Simulation summary

We ran HISS on interstitial nitrogen in hafnium zirconate (Pc) (M_tot = 1 μ_B at q = 0, M_tot = 0 μ_B at q = -1) (remark: one vibration describes it poorly; the host also self-traps holes; such barriers missed their lab check, and real ones can be far lower) and found that its classical capture barrier from the configuration-coordinate curves (hole capture at charge -1) is 0.50 eV and its Marcus capture barrier (hole capture at charge -1) is 0.27 eV.